monoclinic Al2Ga3N2P3 in Cm, no. 8, As atom occupying a N lattice site (next to 2 Al and 2 Ga), sublattice concentration 1/6 by PBEsol → theoretical maximum gap around the Fermi energy 0.474 eV, theoretical gap between the highest occupied and lowest unoccupied levels 0.474 eV
tetragonal Rh2CaBaGe2 in P4mm, no. 99, neutral vacancy on the Rh sublattice, 24-atom supercell, referenced to the pure elements by r2SCAN+SOC (remark: doubtful: it includes the strain energy of another functional's geometry) → formation energy E_f 2.17 eV
scheelite lutetium niobate (001), film thickness 8.1 Å by HISS → theoretical smallest direct gap 6.232 eV
CuSbSnS4 in Imma, Ti substituting for Sn, 1 in 4 by r2SCAN → substitution energy E_sub -3.27 eV
tetragonal AlTa4Ge (100) in I422, no. 97, film thickness 9.4 Å by r2SCAN+D3(BJ) → surface energy σ 3.28 J m⁻²
trigonal TiHf2SiC4 in P3m1, no. 156 by optB88-vdW (remark: doubtful: it includes the strain energy of another functional's geometry) → ΔE_f -0.29 eV/atom
rhombohedral NiBa3O4 in R-3c, no. 167, Ta atom occupying a Ni lattice site, sublattice concentration 1/4 by PBEsol → net μ_spin per cell 5 Bohr magnetons, highest spin moment of any atom 1.132 Bohr magnetons
rhombohedral NiTaSi (11-20) in R-3m, no. 166, film thickness 7.7 Å by MS-B86bl (remark: doubtful: it includes the strain energy of another functional's geometry) → surface energy σ 2.15 J m⁻²
La2Ni3IrGe4 in P4mm by r2SCAN → density of states within about 0.4 eV of the Fermi energy 0.637 states/eV per atom
monoclinic AlIn2ScN4 in P2/m, no. 10, Ge atom occupying an Al lattice site, sublattice concentration 1/4 by optB88-vdW (remark: doubtful: it includes the strain energy of another functional's geometry) → substitution energy E_sub 3.32 eV
trigonal AlBaLiF6 (11-20) in P312, no. 149, film thickness 10.3 Å by r2SCAN → mean nearest-neighbor separation 1.868 Å, film thickness measured between the outermost atomic centers 9.678 Å, minimum interatomic distance 1.705 Å
In4GaAlN6 in P3, neutral In vacancy (site 1 of 2), 36-atom cell by DD-PBE0 → theoretical maximum gap around the Fermi energy 0.723 eV, theoretical gap between the highest occupied and lowest unoccupied levels 0.723 eV, net μ_spin per cell 3 Bohr magnetons, highest spin moment of any atom 0.651 Bohr magnetons
monoclinic AgNCO in P2_1/m, no. 11, Be atom occupying a N lattice site, sublattice concentration 1/12 by optB88-vdW → net μ_spin per cell 1 Bohr magnetons, highest spin moment of any atom 0.097 Bohr magnetons
tetragonal NbHf3CN2 in I4mm, no. 107, O atom occupying a C lattice site, sublattice concentration 1/5 by HSE06 (remark: doubtful: it includes the strain energy of another functional's geometry) → substitution energy E_sub -2.14 eV
monoclinic TeSe2 in C2, no. 5 by r2SCAN+D3(BJ)+SOC → volume per atom 29.1 Å³/atom
trigonal ZrLiCsF6 in P312, no. 149 by PBEsol → Debye temperature derived from elastic moduli 215.3 K
hexagonal Pd6Ca2Ge3 (10-10) in P-62m, no. 189, film thickness 18.9 Å by SOGGA → workfunction 3.61 eV
cubic ZnNiCoTi in F-43m, no. 216 by HISS → density of states within about 0.4 eV of the Fermi energy 0.552 states/eV per atom
delafossite copper(I) aluminate in R-3m, no. 166, Cr atom occupying an Al lattice site, sublattice concentration 1/16 by HSE06 → theoretical maximum gap around the Fermi energy 3.480 eV, theoretical gap between the highest occupied and lowest unoccupied levels 3.480 eV, net μ_spin per cell 3 Bohr magnetons, highest spin moment of any atom 2.606 Bohr magnetons
orthorhombic HgMg2S3 in Fdd2, no. 43 by HSE12 → theoretical smallest direct gap 3.103 eV
tetragonal Ni5GeS2 in I4/mmm, no. 139, free-standing 2D crystal, 2L by LDA → workfunction 5.34 eV
tetragonal RaHN in I4mm, no. 107, neutral vacancy on the Ra sublattice, supercell of 24 atoms by OFR2 → net μ_spin per cell 2 Bohr magnetons, highest spin moment of any atom 0.244 Bohr magnetons
orthorhombic AlLa in Cmcm, no. 63 by PET-OMAD-S (machine-learned potential) → B_0 54 GPa
Ca6NiSb2 in P-62m, As substituting for Sb, 1 in 12 by r2SCAN → a-axis length 8.269 Å, cell length c 4.464 Å, average distance from the impurity site to the 9 nearest atoms 3.226 Å, ΔV_atom/V_atom -0.848 %